First-principles data

Crystal & Space group & Method & Remark & Formation energy [eV per atom] & experimental value \\
\hline
ZnInF6 & R-3 & TM & doubtful: it includes the strain energy of another functional's geometry & -2.11 & - \\
MgYPd2 & P4/mmm & LDA & - & -0.79 & - \\
In6SbAs5 & Cm & PET-MAD-S 1.6 (machine-learned potential) & - & -0.22 & - \\
Y3Rh2In & P4/mmm & HSE06 & doubtful: it includes the strain energy of another functional's geometry & -0.89 & - \\
Sc2CoNi5B4 & Cmmm & r²SCAN+rVV10 & - & -0.53 & - \\
AgNCO & Cmcm & r²SCAN+D3(BJ) & - & 0.36 & - \\
Na2TlInF6 & R3 & PBEsol & - & -2.45 & - \\
Zr2SnS6 & P-3m1 & LDA & doubtful: it includes the strain energy of another functional's geometry & -1.30 & - \\
Cs2PdH2 & I4/mmm & TM & - & -0.21 & - \\
Pd6Ge2Si & P-62m & PBEsol & - & -0.66 & - \\
BAl2As2Sb & Pm & PBEsol & - & -0.10 & - \\
Sr2PbS3 & P-3m1 & LDA & doubtful: it includes the strain energy of another functional's geometry & -1.72 & - \\
TiTa2Pt & Ama2 & PET-OMAD-S (machine-learned potential) & - & -0.53 & - \\
NbGe & P6_3/mmc & rSCAN & - & -0.12 & - \\
Mg3Ir2RhGa3 & P-62m & PET-OMAD-S (machine-learned potential) & - & -0.47 & - \\
A15 vanadium-gallium & Pm-3n & PET-OMat-S (machine-learned potential) & - & -0.17 & - \\
Sn8Si7C & R3m & r2SCAN & - & 0.32 & - \\
B2 VFe & - & RPA@PBEsol & doubtful: it includes the strain energy of another functional's geometry & -0.05 & - \\
digallium tritelluride & Cc & HSE06 & - & -0.42 & Ga2Te3 (α, F-43m): formation enthalpy -239 kJ/mol \\
TiPtS2Se2 & P3m1 & LDA & - & -0.86 & - \\
Mg3Hf3Cu3ZnIn2 & Imm2 & BEEF-vdW & - & -0.05 & - \\
Ba3OS2 & P-3m1 & HSE06 & - & -2.32 & - \\
BeHgZnS3 & Imm2 & PBEsol & - & -0.66 & - \\
GaAlAs2 & P2/m & PET-OMAD-S (machine-learned potential) & - & -0.18 & - \\